Compound  Space group  Case  Functional  Remark  Result
Al3Cu4PtCo2  P3m1  -  r²SCAN  -  D(E) averaged from about 0.4 eV below to about 0.4 eV above E_F 0.470 states/eV per atom; spin polarization near the Fermi level -23.94 %; maximum local spin moment 1.827 μB
Co4AgSe8  I-4m2  -  MGGAC  -  D(E) averaged from about 0.4 eV below to about 0.4 eV above E_F 0.478 states/eV per atom
Zr3MgC2  P6_3/mmc  N atom occupying a C lattice site, substituted fraction x = 1/12  DFT-LDA  -  D(E) averaged from about 0.4 eV below to about 0.4 eV above E_F 0.575 states/eV per atom
Nb3CaO8  P1  Ti atom occupying a Nb lattice site (site 3 of 3), substituted fraction x = 1/9  r²SCAN  -  D(E) averaged from about 0.4 eV below to about 0.4 eV above E_F 0.168 states/eV per atom; spin polarization near the Fermi level 50.89 %; total magnetic moment per cell 1.964 μB; maximum local spin moment 0.382 μB
Cu6Y6Te2Se  P-62m  -  DFT-LDA  -  D(E) averaged from about 0.4 eV below to about 0.4 eV above E_F 0.642 states/eV per atom
Y6CoCu5  C2/m  Au substituting for Cu (site 2 of 3), 1 in 10  r2SCAN+rVV10  -  D(E) averaged from about 0.4 eV below to about 0.4 eV above E_F 0.652 states/eV per atom
PbCuYbSe3  Cmcm  Ag atom occupying a Cu lattice site, substituted fraction x = 1/6  SOGGA  -  D(E) averaged from about 0.4 eV below to about 0.4 eV above E_F 0.651 states/eV per atom
Zn2Mg5Sr  Immm  -  AM05  -  D(E) averaged from about 0.4 eV below to about 0.4 eV above E_F 0.470 states/eV per atom
Pd12GaSb3  P4/mmm  -  GGA-PBEsol  -  D(E) averaged from about 0.4 eV below to about 0.4 eV above E_F 0.472 states/eV per atom
NiMo7  Im-3m  neutral missing Mo atom (next to 8 Mo), 32 atoms per supercell  TM  doubtful: the average over energy may be far from the value at the Fermi level itself, and can even change the other way  D(E) averaged from about 0.4 eV below to about 0.4 eV above E_F 0.954 states/eV per atom
Sc4InSnC2  P-6m2  La substituting for Sc (site 1 of 2), 1 in 16  r2SCAN+D3(BJ)-ATM+SOC  -  D(E) averaged from about 0.4 eV below to about 0.4 eV above E_F 0.388 states/eV per atom
Y2La9Ca  P4/mmm  neutral Ca on the La site (site 1 of 4), 24 atoms per supercell  HSE  -  D(E) averaged from about 0.4 eV below to about 0.4 eV above E_F 1.209 states/eV per atom
SnPtLa  P31m  -  r2SCAN+rVV10  -  D(E) averaged from about 0.4 eV below to about 0.4 eV above E_F 0.355 states/eV per atom
Cu3Pt4W  C2/m  neutral Cu on the Pt site, 32 atoms per supercell  r²SCAN  -  D(E) averaged from about 0.4 eV below to about 0.4 eV above E_F 0.519 states/eV per atom
PtSSe  C2/m  Bi atom occupying a Se lattice site (site 1 of 2), substituted fraction x = 1/8  rVV10  doubtful: it relaxed to a cell whose proportions differ from the given one's by over 8%  D(E) averaged from about 0.4 eV below to about 0.4 eV above E_F 0.264 states/eV per atom
W4TaSi10  I4/mmm  Re atom occupying a W lattice site (site 1 of 2), doped with 25% rhenium  GGA-PBEsol  -  D(E) averaged from about 0.4 eV below to about 0.4 eV above E_F 0.233 states/eV per atom
Sc4TeSe  P2_1/m  Bi atom occupying a Sc lattice site (11-fold site), substituted fraction x = 1/16  GGA-PBEsol  -  D(E) averaged from about 0.4 eV below to about 0.4 eV above E_F 0.947 states/eV per atom
Ni3Sc3Mg2  P6_3/mcm  Au atom occupying a Ni lattice site, substituted fraction x = 1/12  HSE  -  D(E) averaged from about 0.4 eV below to about 0.4 eV above E_F 0.614 states/eV per atom
HfRu3C  Pm-3m  Sc substituting for Hf, 1 in 8  r²SCAN  -  D(E) averaged from about 0.4 eV below to about 0.4 eV above E_F 0.302 states/eV per atom
BaAlP2O8  P-3m1  neutral H interstitial, 36-atom cell  GGA-PBEsol  -  D(E) averaged from about 0.4 eV below to about 0.4 eV above E_F 0.415 states/eV per atom
rock-salt HfC  Fm-3m  Ni substituting for Hf, 1 in 16  GGA-PBEsol  -  D(E) averaged from about 0.4 eV below to about 0.4 eV above E_F 0.203 states/eV per atom
ZnPd4Mn3  I4/mmm  -  r²SCAN  -  D(E) averaged from about 0.4 eV below to about 0.4 eV above E_F 0.292 states/eV per atom; maximum local spin moment 4.241 μB
Np2TaRh9  P-3m1  -  GGA-PBEsol  -  D(E) averaged from about 0.4 eV below to about 0.4 eV above E_F 1.632 states/eV per atom; spin polarization near the Fermi level 56.03 %; Hill shear modulus 104.8 GPa; modulus of elasticity (Hill average) 275.8 GPa; maximum phonon frequency at Γ (simulation cell) 225.1 cm-1; maximum local spin moment 2.000 μB
AuIn  P63/mmc  Pb substituting for In, 1 in 16  HSE  -  D(E) averaged from about 0.4 eV below to about 0.4 eV above E_F 0.331 states/eV per atom